Mg3P2Rh5 (space group P4/mbm, #127) | DFT-r2SCAN | abs. cross section per particle volume (small sphere in water, 400–700 nm) 21 μm²/μm³ | abs. cross section per particle volume (small sphere in water, 700–1350 nm) 5.2 μm²/μm³
AuBr6Cu2Rb2 (space group C2/m, #12) | r²SCAN+rVV10 | abs. cross section per particle volume (small sphere in water, 400–700 nm) 8.0 μm²/μm³ | abs. cross section per particle volume (small sphere in water, 700–1350 nm) 6.3 μm²/μm³
Mg2TiRh2 (space group Cmmm) | DFT-r2SCAN | abs. cross section per particle volume (small sphere in water, 400–700 nm) 16 μm²/μm³ | abs. cross section per particle volume (small sphere in water, 700–1350 nm) 4.1 μm²/μm³
AuPd3Sn (space group C2/c, #15) | DFT-r2SCAN | abs. cross section per particle volume (small sphere in water, 400–700 nm) 23 μm²/μm³ | abs. cross section per particle volume (small sphere in water, 700–1350 nm) 5.7 μm²/μm³